Calculated properties

crystal, symmetry, case, method, remark, result
Ba₃(VO)₂(PO₄)₄, P-1, interstitial vanadium, HSE06, further charges may be stable, double donor level (2+/1+) above Ev 2.20 eV; double donor level (2+/1+) below Ec 1.02 eV
CaTi2F10, C2, "(001) surface, ending in half a plane of F over F and TiF, from the bulk band edges", r²SCAN, -, ionisation energy 10.49 eV
BaCa₂Si₃O₉, P-1, "F at the O position (F_O), 2i site, fractional coordinates 0.4, 0.11, 0.23, growth regime where this defect forms most readily", r²SCAN with HSE06 band edges, -, "E_f(q = +1, EF = E_VBM) -2.72 eV; E_f(q = 0, EF = E_VBM) 2.59 eV; E_f(q = -1, EF = E_VBM) 7.04 eV"
HfO₂, Pca2₁, F-Mg pair (F_O–Mg_Hf), PBE0, -, transition level (1−/3−) above Ev 6.18 eV
InTiVF₆(001), C2/c, "top layer half a plane of In, then 3 F", r²SCAN+U, -, "Ti magnetic moment (topmost sites, within atomic spheres) 0.71 μ_B; V magnetic moment (topmost sites, within atomic spheres) 2.25 μ_B"
Zr₃AlN(001), Cmcm, "top layer Zr, then N", r²SCAN, -, work function 3.48 eV
Bi₆WO₁₂(10-10), R-3, "top layer Bi, then BiO (out of BiO₂), half a plane of O, O (out of BiO₂) and BiO₂, from the bulk band edges", r²SCAN, -, E_vac − E_CBM 2.05 eV
Pd(SO₄)₂(010), C2/m, "top layer 2 O, then PdS₂O₄", r²SCAN+rVV10, -, mean of the two principal surface stresses (tension positive) 0.2 N/m
BaZn(CO₃)F₂(0001), P6₃/m, "top layer ZnCO₃, then F, from the bulk band edges", HSE06, -, E_vac − E_CBM 0.79 eV
W0.641Hf0.359S2, R3m, random alloy, r²SCAN+rVV10, "The semilocal gap was 0.06 eV narrower at other k-points than at the end members' valleys, so the gap is too wide by about that", E_f -1.07 eV atom⁻¹
C15 CaPd2, Fd-3m, "(111) surface, ending in Ca over 3 Pd", r²SCAN, -, work function 2.15 eV
GaP, -, N-vacancy pair (N_P–V_P), HSE06, N_P–v_P(-3) can rearrange into a lower defect; N_P–v_P can rearrange into a lower defect, M_tot (q = -3) 0 μ_B
BiSbTe₃, P2/m, "F at the Te position (F_Te), Wyckoff position 1e (0.5, 0.5, 0), at the chemical potential limit most favorable to the defect", r²SCAN+rVV10 with HSE06 band edges, -, energy of defect formation with the Fermi level at the gap centre 1.25 eV
Ge₄Se₉, Pca2₁, "F at the Se position (F_Se), Wyckoff site 4a, x = 0.15, y = 0.34, z = 0.48", HSE06, -, donor level (1+/0) above Ev 1.16 eV; donor level (1+/0) below Ec 1.19 eV; acceptor level (0/1−) above Ev 1.19 eV; acceptor level (0/1−) below Ec 1.17 eV
ZrCr₅P₃(10-1), P2₁/m, "top layer Zr, then 2 Cr", r²SCAN, -, surface energy per unit area 1.73 J/m^2
YSbS₃, P2₁/m, Sn at the Sb position (Sn_Sb), r²SCAN+rVV10 with HSE06 band edges, -, zero-phonon line (ZPL) for electron capture at q = 0 1.02 eV; reorganization energy for electron capture by the q = 0 defect 0.39 eV; mean energy of the phonons coupled to electron capture by a center of charge 0 30 meV; lower-bound Huang-Rhys factor for capture of an electron by the defect with charge 0 12.7; classical barrier for electron capture by multiphonon emission at a center of charge 0 0.26 eV; emission peak energy for radiative electron capture in charge state 0 0.64 eV
Cu4Zr7S16, R3m, "Cl on S's site, site 9b at 0.17 0.83 0.02", HSE06, -, donor level (1+/0) above Ev 1.09 eV; donor level (1+/0) below Ec 0.00 eV
NaHSeO4, P21/c, "(10-2) surface, ending in half a plane of O over H, from the bulk band edges", r²SCAN, -, E_vac − E_CBM 3.89 eV
Mg₂CdS₃, Fdd2, "In at the Cd position (In_Cd), optimal growth conditions for forming the defect", r²SCAN with HSE06 band edges, further charges may be stable, energy of defect formation with the Fermi level at the gap centre -0.35 eV
Zn0.9Cd0.1Te, P63mc, random alloy, r²SCAN+rVV10, -, average first-neighbour Zn–Te interatomic distance 2.64 angstrom; average first-neighbour Cd–Te interatomic distance 2.79 angstrom
MgV₄O₁₀·4H₂O(010), P-1, "top layer O, then O and H", r²SCAN+U, -, "V magnetic moment (topmost sites, within atomic spheres) 0.65 μ_B"
layered perovskite Sr₂RuO₄, -, "neutral Sr vacancy (V_Sr), in the strontium-rich limit", r²SCAN, -, formation energy 5.70 eV
ordered Hf₀.₂₅Zr₀.₇₅Se₂, R-3m, -, r²SCAN+rVV10, -, computed single-layer band gap 0.82 eV; computed energy gap of an isolated layer including spin–orbit effects 0.66 eV
C40 TaGe₂(11-21), -, "top layer TaGe₂, then TaGe₂ and TaGe₂", r²SCAN, -, surface energy per unit area 1.47 J/m^2
rhombohedral BaBiO₃, -, "O vacancy (V_O), optimal growth conditions for forming the defect", r²SCAN with HSE06 band edges, further charges may be stable, energy of defect formation with the Fermi level at the gap centre 0.15 eV
Ge₂SiO₆, C2/c, "neutral Si vacancy (V_Si), in the silicon-rich limit", r²SCAN, -, defect formation energy (no ionic relaxation) 15.89 eV; ΔM_net 2 μ_B
Li₂SnSe₃(11-1), Cc, "top layer half a plane of Se, then 2 Li, from the bulk band edges", r²SCAN+rVV10, -, ionisation energy 5.75 eV
Sr₉Cu₂Zn₄O₁₄, C2/m, "Zn vacancy (V_Zn), Wyckoff site 4i, x = 0.39, y = 0, z = 0.8", r²SCAN with HSE06 band edges, further charges may be stable, number of unpaired electrons in the +2 charge state 0.00; number of unpaired electrons in the -1 charge state 1; number of unpaired electrons in the -2 charge state 0.00
sellaite (MgF₂), -, O at the F position (O_F), DD-RSH-CAM, further charges may be stable, emission FWHM at 300 K for hole capture in charge state -1 0.92 eV
Ca(N₃)₂, Fddd, "O at the N position (O_N), site multiplicity 32, Wyckoff letter h, frac. coords 0.03 0.31 1.0", r²SCAN with HSE06 band edges, -, emission FWHM at 300 K for hole capture in charge state -1 0.75 eV
Ba₃Zn₆Si₄TeO₂₀(010), C2/m, "top layer Si₂O₄, then Zn₂O₂, from the bulk band edges", r²SCAN, -, E_vac − E_CBM 3.40 eV
UPS, P4/nmm, -, r²SCAN, -, nearest-neighbour spacing d(P–P) 2.69 angstrom; shortest U–S bond length 2.81 angstrom